Calculations on the O atom (of those within 4 Å) whose 1s level changes most at an O vacancy holding one H (charge -1; with two electrons trapped on metals) in amorphous In-Ga oxide (In:Ga = 1:5) with r²SCAN ΔSCF (remark: not checked against measurements; a learned potential made the glass; some sites may ionize in a larger cell; some sites aren't minima in HSE06; some sites include a lasting rearrangement of the glass; most sites are probably less stable than at charge +1) yield an O 1s XPS BE shift variability between sites (1 SD, n = 29) of 0.51 eV.

Calculations on a hydroxyl's O at interstitial H (charge +1) in amorphous Ga-Zn oxide (Ga:Zn = 1:1) with LAK ΔSCF on r²SCAN geometries (remark: a learned potential made the glass; some sites include a lasting rearrangement of the glass) yield an O 1s XPS BE shift variability between sites (1 SD, n = 32) of 0.35 eV.